* baddeleyite-type HfO2, substitutional Sn impurity at the Hf site next to a substitutional W impurity at the Hf site (Sn_Hf–W_Hf), charge +1, spin 1/2, about C1 symmetry, nucleus: O with 1 W at 1.93 Å and 2 Hf at 2.17 Å, 1.93 Å from the atom with the most spin: DFT-HSE06 ¹⁷O isotropic hyperfine coupling constant 3.53 MHz, anisotropic ¹⁷O hyperfine coupling constant b (A∥ = a + 2b) -6.11 MHz, atomic spin population (Voronoi partitioning) 0.032 electrons, l = 1 component of the spin population in the atom's PAW sphere 0.004 electrons
* bixbyite In2O3 [Ia-3], Ir on In's site, charge +2, spin 1, on the In site with 6 O at a mean 2.18 Å, about Ci symmetry, nucleus: O with 4 In at 2.10 to 2.28 Å, 4.01 Å from the atom with the most spin, mean of 2 alike: PBEsol on HSE06 geometries ¹⁷O isotropic hyperfine coupling constant -4.64 MHz, anisotropic ¹⁷O hyperfine coupling constant b (A∥ = a + 2b) -1.69 MHz, C_Q(¹⁷O) -1.60 MHz, atomic spin population (Voronoi partitioning) 0.043 electrons
* alpha-quartz SiO2, substitutional Sn impurity at the Si site next to the Cu interstitial (Sn_Si–Cu_i), charge 0, spin 1/2, about C1 symmetry, nucleus: O with 1 Si at 1.60 Å and 1 Sn at 1.96 Å, 1.96 Å from the atom with the most spin: PBEsol on HSE06 geometries (remark: this charge is never the stable one) ¹⁷O isotropic hyperfine coupling constant -68.1 MHz, anisotropic ¹⁷O hyperfine coupling constant b (A∥ = a + 2b) -16.7 MHz, C_Q(¹⁷O) -4.15 MHz, atomic spin population (Voronoi partitioning) 0.104 electrons
* MgO, substitutional Li impurity at the Mg site next to a substitutional Li impurity at the Mg site (Li_Mg–Li_Mg), charge 0, spin 1, about D2h symmetry, nucleus: O with 5 Mg at 2.07 to 2.10 Å and 1 Li at 2.12 Å, 3.04 Å from the atom with the most spin, mean of 4 alike: DFT-HSE06 (remark: HSE06, which gave the structure, may spread the hole too far) ¹⁷O isotropic hyperfine coupling constant -2.84 MHz, anisotropic ¹⁷O hyperfine coupling constant b (A∥ = a + 2b) -3.69 MHz, C_Q(¹⁷O) -0.76 MHz, quadrupole asymmetry parameter 0.29, atomic spin population (Voronoi partitioning) 0.052 electrons, PAW-sphere s spin population of the atom 0.001 electrons
* beta-Ga2O3 [C2/m], substitutional Hf impurity at the Ga site next to a substitutional Li impurity at the Ga site (Hf_Ga–Li_Ga), charge 0, spin 1/2, on the Ga site with 6 O at a mean 2.00 Å and the Ga site with 6 O at a mean 2.00 Å, about C1 symmetry, nucleus: O with 3 Ga at 1.84 to 1.96 Å, 2.99 Å from the atom with the most spin: r²SCAN on HSE06 geometries (remark: in a test radical the isotropic part was over 25% off the all-electron value) ¹⁷O isotropic hyperfine coupling constant -8.38 MHz, anisotropic ¹⁷O hyperfine coupling constant b (A∥ = a + 2b) -7.30 MHz
* baddeleyite (ZrO2), substitutional Ag impurity at the Zr site (Ag_Zr), charge 0, spin 1/2, about C1 symmetry, nucleus: O with 3 Zr at 2.08 to 2.18 Å and 1 O at 2.36 Å, 2.36 Å from the atom with the most spin: PBEsol on HSE06 geometries (remark: a lower, rearranged state exists) ¹⁷O isotropic hyperfine coupling constant -25.3 MHz, anisotropic ¹⁷O hyperfine coupling constant b (A∥ = a + 2b) -36.8 MHz, C_Q(¹⁷O) -3.46 MHz, atomic spin population (Voronoi partitioning) 0.237 electrons
* theta-Al2O3, substitutional F impurity at the O site next to a substitutional Mg impurity at the Al site (F_O–Mg_Al), charge +1, spin 1/2, on the O site with 3 Al at a mean 1.83 Å and the Al site with 6 O at a mean 1.93 Å, about C1 symmetry, nucleus: O with 2 Al at 1.73 Å and 1 Mg at 1.93 Å, 2.82 Å from the atom with the most spin: DFT-HSE06 (remark: HSE06, which gave the structure, may spread the hole too far) ¹⁷O isotropic hyperfine coupling constant -4.59 MHz, anisotropic ¹⁷O hyperfine coupling constant b (A∥ = a + 2b) -5.23 MHz, C_Q(¹⁷O) 3.18 MHz, quadrupole asymmetry parameter 0.24, atomic spin population (Voronoi partitioning) 0.028 electrons, PAW-sphere s spin population of the atom 0.001 electrons
* HfZrO4 [Pc], Al on Zr's site next to Ta on Hf's site, polar orthorhombic phase, Hf and Zr in alternate (001) planes, charge -1, spin 1/2, about C1 symmetry, nucleus: O with 1 Ta at 2.01 Å, 1 Zr at 2.14 Å and 1 Hf at 2.16 Å, 2.01 Å from the atom with the most spin: DD-PBE0 on HSE06 geometries ¹⁷O isotropic hyperfine coupling constant 3.44 MHz, anisotropic ¹⁷O hyperfine coupling constant b (A∥ = a + 2b) -2.71 MHz, C_Q(¹⁷O) 1.86 MHz, atomic spin population (Voronoi partitioning) 0.028 electrons
* hexagonal La2O3 [P-3m1], Ge on La's site next to interstitial O, charge 0, spin 1/2, about C1 symmetry, nucleus: O with 1 O at 2.19 Å and 5 La at 2.49 to 2.88 Å, with the most spin: PBEsol on HSE06 geometries (remark: this charge is never the stable one) ¹⁷O isotropic hyperfine coupling constant -62.2 MHz, anisotropic ¹⁷O hyperfine coupling constant b (A∥ = a + 2b) -71.0 MHz, C_Q(¹⁷O) -7.18 MHz, atomic spin population (Voronoi partitioning) 0.480 electrons
* rutile SnO2 [P42/mnm], substitutional Pd impurity at the Sn site (Pd_Sn), charge -1, spin 1/2, about C2h symmetry, nucleus: O with 1 Pd at 2.03 Å and 2 Sn at 2.05 Å, 2.03 Å from the atom with the most spin, mean of 2 alike: r²SCAN on HSE06 geometries (remark: in a test radical the isotropic part was over 25% off the all-electron value) ¹⁷O isotropic hyperfine coupling constant -24.5 MHz, anisotropic ¹⁷O hyperfine coupling constant b (A∥ = a + 2b) -1.93 MHz
* rutile TiO2 [P42/mnm], substitutional Hg impurity at the Ti site (Hg_Ti), charge -1, spin 1/2, about Ci symmetry, nucleus: O with 2 Ti at 1.89 to 1.90 Å and 1 Hg at 2.11 Å, 2.11 Å from the atom with the most spin, mean of 2 alike: PBEsol on HSE06 geometries (remark: this charge is never the stable one) ¹⁷O isotropic hyperfine coupling constant -26.0 MHz, anisotropic ¹⁷O hyperfine coupling constant b (A∥ = a + 2b) -9.32 MHz, C_Q(¹⁷O) -4.28 MHz, atomic spin population (Voronoi partitioning) 0.061 electrons
* rutile GeO2 [P42/mnm], Pd on Ge's site, charge -1, spin 1/2, about C2h symmetry, nucleus: O with 2 Ge at 1.84 to 1.86 Å and 1 Pd at 1.99 Å, 1.99 Å from the atom with the most spin, mean of 2 alike: DFT-HSE06 ¹⁷O isotropic hyperfine coupling constant -30.6 MHz, anisotropic ¹⁷O hyperfine coupling constant b (A∥ = a + 2b) -5.42 MHz, C_Q(¹⁷O) 8.81 MHz, quadrupole asymmetry parameter 0.22, atomic spin population (Voronoi partitioning) 0.028 electrons, PAW-sphere s spin population of the atom 0.003 electrons
* wurtzite ZnO, technetium at the zinc position, charge +1, spin 2, about Cs symmetry, nucleus: O with 3 Zn at 1.95 to 2.03 Å and 1 Tc at 2.05 Å, 2.05 Å from the atom with the most spin, mean of 2 alike: PBEsol on HSE06 geometries ¹⁷O isotropic hyperfine coupling constant -7.75 MHz, anisotropic ¹⁷O hyperfine coupling constant b (A∥ = a + 2b) 1.25 MHz, C_Q(¹⁷O) 1.12 MHz, atomic spin population (Voronoi partitioning) 0.161 electrons
* zircon-type HfSiO4, substitutional Cu impurity at the Hf site (Cu_Hf), charge +1, spin 2, about C1 symmetry, nucleus: O with 1 Si at 1.71 Å and 1 Hf at 2.39 Å, 2.45 Å from the atom with the most spin: DD-PBE0 on HSE06 geometries (remark: a lower, rearranged state exists) ¹⁷O isotropic hyperfine coupling constant -13.9 MHz, anisotropic ¹⁷O hyperfine coupling constant b (A∥ = a + 2b) -32.5 MHz, C_Q(¹⁷O) -14.3 MHz, atomic spin population (Voronoi partitioning) 0.883 electrons